Computed values

Na3GaCr2S6 (sodium gallium chromium sulfide) in C2/m
functional: DFT (r2SCAN)
nearest neighbours (Cr–S): 2.44 Å
nearest neighbours (Ga–S): 2.47 Å
nearest neighbours (Na–S): 2.81 Å

TiNi4Rh in P6/mmm
functional: DFT (r2SCAN)
permittivity at 633 nm (ε1): 0.36
permittivity at 633 nm (ε2): 38

O3SbSr in P21/c
functional: DFT (r2SCAN)
energy above hull: 128 meV/atom
cohesive energy: 4.77 eV/atom
density: 5.97 g/cm³
formation energy with spin-orbit coupling: -2.187 eV/atom

P3PrSi in Pna21
functional: DFT (r2SCAN)
mean Bader charge (Pr): 1.76 e
mean Bader charge (Si): 2.16 e
mean Bader charge (P): -1.31 e